Computed values

Q: What does PET-MAD-S 1.6 (machine-learned potential) give for BeCd3Se4 in P-43m?
A: The energy of formation is -0.78 eV/atom.

Q: What does GGA-PBEsol give for PtAu8Ag6 in R-3?
A: The density of states within about 0.4 eV of the Fermi level is 0.280 states/eV per atom, the elastic constant C11 is 179.6 GPa, the elastic constant C12 is 132.1 GPa, the elastic constant C13 is 123.2 GPa, the elastic constant C33 is 211.4 GPa and the elastic constant C44 is 21.43 GPa.

Task: estimate the SevenNet-0 (machine-learned potential) result for calcium replacing yttrium in YNbNi2Sn2 in R3m (1/4 substitution).
Answer: substitution energy 0.68 eV

Task: estimate the DFT-LDA result for the (11-20) HgIn4P4S surface in R3m (8.3 Å thin film).
Answer: ionization energy 5.58 eV